Calculated properties

When the reaction Al-N + H2O → Al-OH + H-N of one molecule with one Al-N bond in amorphous Al3O3N (at one 1.87 Å bond picked for a low transition state, with the attacked Al bonded to 3 O and 1 N, and the leaving N to 4 Al at angles of 87°, 116° and 129° to the bond, with the molecule beside it, before it reacts) is calculated with r2SCAN+rVV10 (remark: a learned potential made the glass; other bonds change too), the internuclear distance r between the attacked aluminum and the leaving nitrogen is 1.89 angstrom, the Al(attacked)–O(molecule) distance is 2.64 angstrom, the interatomic distance between the reacting molecule's O and the migrating H is 1.04 angstrom and the distance of the transferred hydrogen atom from the leaving nitrogen atom is 3.61 angstrom.